Calculated properties

Task: estimate the MACE-MPA-0 (machine-learned potential) result for a P dopant on an As site (PAs) in Cu3AsS4 (Pmn21, no. 31) (1 in 4).
Answer: substitution energy -0.5 eV

Task: estimate the r2SCAN meta-GGA result for an Al dopant on a Ru site (AlRu) in rutile-type ruthenia (1 in 8) (remark: doubtful: it includes the strain energy of another functional's geometry).
Answer: substitution energy -4.6 eV

Task: estimate the PBE+D3(BJ) result for a vanadium dopant on a Nb site in NbWS2Se2 (P-6m2, no. 187) (1 in 4).
Answer: substitution energy 0.4 eV

Task: estimate the DFT (PBEsol) result for a W dopant on a vanadium site (W_V) (next to 6 N) in RuVCN (P3m1, no. 156) (1 in 8).
Answer: substitution energy 1.4 eV

Task: estimate the DFT (PBE) result for an Al dopant on a Sn site (AlSn) (site 5 of 6) in Sn6Ge3Si5 (P1, no. 1) (1 in 12).
Answer: substitution energy 0.0 eV

Task: estimate the PET-OMat-S (machine-learned potential) result for As substituting for Se in Sn2S3Se (Ima2) (1 in 4).
Answer: substitution energy 1.4 eV

Q: What does r2SCAN meta-GGA give for a Hf dopant on a Ta site (HfTa) in YTaC2 (R-3m, no. 166) (1 in 7)?
A: The substitution energy is 0.0 eV.

Task: estimate the WC result for P substituting for Si in 3C-SiC (F-43m) (1 in 16) (remark: doubtful: it includes the strain energy of another functional's geometry).
Answer: substitution energy 1.3 eV

Task: estimate the DFT (PBEsol) result for a Ge dopant on a B site (GeB) (next to 1 N) in B2NP (R3m, no. 160) (1 in 26).
Answer: substitution energy 5.4 eV

Q: What does DFT-LDA give for Zn substituting for Ga in Al3GaO6 (Cm) (1 in 4) (remark: doubtful: it includes the strain energy of another functional's geometry)?
A: The substitution energy is 3.0 eV.

Task: estimate the DFT (PBEsol) result for a Pb dopant on an Y site (PbY) in YGaN2 (P-4m2, no. 115) (1 in 8).
Answer: substitution energy 4.5 eV

Q: What does DFT-LDA give for a Cl dopant on a C site (ClC) (site 1 of 3) in Ta4C3 (R3m, no. 160) (1 in 12) (remark: doubtful: it includes the strain energy of another functional's geometry)?
A: The substitution energy is 3.7 eV.

Task: estimate the MACE-MPA-0 (machine-learned potential) result for a Ga dopant on a Si site (GaSi) in ditantalum silicide (Ta2Si) (Ibam, no. 72) (under -1% of biaxial strain in the (100) plane, 1 in 8).
Answer: substitution energy 1.1 eV

Q: What does DFT (PBEsol) give for a C dopant on a B site (CB) (site 3 of 3) in hP12-tungsten diboride (P63/mmc, no. 194) (1 in 32)?
A: The substitution energy is 2.9 eV.

Task: estimate the DFT (PBE) result for a Cd dopant on a Zn site (CdZn) (site 3 of 3) in MgHg2Zn3S6 (Cm, no. 8) (1 in 6).
Answer: substitution energy 0.4 eV

Task: estimate the r2SCAN meta-GGA result for a Ga dopant on a Sn site (GaSn) in manganese metastannate (MnSnO3) (R3c, no. 161) (1 in 8) (remark: doubtful: it includes the strain energy of another functional's geometry).
Answer: substitution energy -0.1 eV